DFT results

| formula | system | functional | remark | result |
|---|---|---|---|---|
| free-standing (001) slab of tetragonal (P42/nmc) ZrO2 with 8 cation layers | indexing cell: 3.6 × 3.6 × 5.2 Å, surface substitution: O → 2 F, count on each face: 2 per 26 Å² cell | LDA on r²SCAN+rVV10 geometries | not checked against measurements; the film left that phase as it relaxed, and what it became depends on the search | excess energy per surface area (mean of both faces, relative to the crystal and free HF and H2O at 0 K) -1.430 J/m²; energy relative to the bulk monoclinic (P21/c) phase and free HF and H2O at 0 K -233.6 meV per cation; energy change from the bare film (per O replaced by 2 F, taking up HF and giving off H2O, negative if favorable) -2.495 eV; magnitude of the difference between its faces' vacuum levels 0.01 eV |
| a free-standing (100) film of 8 cation layers cut from tetragonal (P42/nmc) Hf0.5Zr0.5O2 | indexed on a 3.6 × 3.6 × 5.2 Å cell, Hf and Zr in alternate planes, at -3% biaxial strain, bare | r²SCAN on r²SCAN+rVV10 geometries | not checked against measurements; the film left that phase as it relaxed, and what it became depends on the search | excess energy per surface area (mean of both faces, relative to the equally strained crystal) 1.364 J/m²; energy relative to the bulk monoclinic (P21/c) phase without strain 515.1 meV per cation; magnitude of the difference between its faces' vacuum levels 0.19 eV |
| free-standing (100) slab of tetragonal (P42/nmc) HfO2 with 8 cation layers | clean surfaces, biaxial strain ε = -1.5%, indices of the 3.6 × 3.6 × 5.2 Å bulk cell | r²SCAN+rVV10 | not checked against measurements; the film left that phase as it relaxed, and what it became depends on the search | excess energy per surface area (mean of both faces, relative to the equally strained crystal) 1.647 J/m²; energy relative to the bulk monoclinic (P21/c) phase without strain 601.7 meV per cation; magnitude of the difference between its faces' vacuum levels 0.00 eV |